Computed values

When Ag2Te2O7 [Imma] (r2SCAN structure, axes a < c < b) is calculated with r2SCAN + spin-orbit coupling (remark: its Fermi surface is small, so slight doping could change this greatly; it has a gap, or nearly one, in some functional, so may be no metal), the average Fermi velocity is 1.77 ×10⁵ m/s.
When Sc2Ni2Sn [P4/mbm] (r2SCAN structure) is calculated with r2SCAN + spin-orbit coupling, the average Fermi velocity is 4.70 ×10⁵ m/s.
When tetragonal Zr2Au [I4/mmm] (cell and coordinates from the r²SCAN meta-GGA) is calculated with DFT (r2SCAN) (remark: the lattice has imaginary phonons at 295 K in one or more functionals), the average Fermi velocity is 5.57 ×10⁵ m/s.
We ran hybrid DFT (HSE06) on orthorhombic YPd2Si [Pnma] (DFT structure at the r2SCAN level, a axis longest and c shortest) and found that its average Fermi velocity is 4.40 ×10⁵ m/s.
We ran DFT-PBEsol on tetragonal La2MgCu2 [P4/mbm] (cell and coordinates from the r²SCAN meta-GGA) and found that its average Fermi velocity is 3.52 ×10⁵ m/s.
We ran hybrid DFT (HSE06) on rhombohedral Zr2Be17 [R-3m] (cell and coordinates from the r²SCAN meta-GGA) and found that its average Fermi velocity is 7.26 ×10⁵ m/s.
When HfBi2 [Pnnm] (r2SCAN structure, axes c < a < b) is calculated with LAK (remark: without dispersion, so weakly bound layers or chains may lie too far apart), the average Fermi velocity is 4.00 ×10⁵ m/s.
When orthorhombic Sr3In11 [Immm] (r²SCAN geometry, a < b < c setting) is calculated with DFT (r2SCAN), the average Fermi velocity is 7.98 ×10⁵ m/s.
We ran LAK on Hf2Au [I4/mmm] (r2SCAN structure) and found that its average Fermi velocity is 6.89 ×10⁵ m/s.
We ran DFT (r2SCAN) on tetragonal BaMg4Ge3 [P4/mmm] (cell and coordinates from the r²SCAN meta-GGA) (remark: its Fermi surface is small, so slight doping could change this greatly) and found that its average Fermi velocity is 4.02 ×10⁵ m/s.
When C15 Laves phase BaPd2 (cell and coordinates from the r²SCAN meta-GGA) is calculated with hybrid DFT (HSE06), the average Fermi velocity is 4.86 ×10⁵ m/s.
We ran DFT (r2SCAN) on hexagonal SrPdAs [P63/mmc] (cell and coordinates from the r²SCAN meta-GGA) and found that its average Fermi velocity is 7.32 ×10⁵ m/s.
We ran LAK on hexagonal Zr6CoAs2 [P-62m] (cell and coordinates from the r²SCAN meta-GGA) and found that its average Fermi velocity is 3.51 ×10⁵ m/s.
We ran DFT-PBEsol on hexagonal Zr5CuBi3 [P63/mcm] (cell and coordinates from the r²SCAN meta-GGA) and found that its average Fermi velocity is 3.69 ×10⁵ m/s.
When Os3Sn7 [Im-3m] (r2SCAN structure) is calculated with hybrid DFT (HSE06), the average Fermi velocity is 3.98 ×10⁵ m/s.
When orthorhombic LaZn4 [Cmcm] (r2SCAN cell and atomic positions, with b > a > c) is calculated with LAK, the average Fermi velocity is 5.50 ×10⁵ m/s.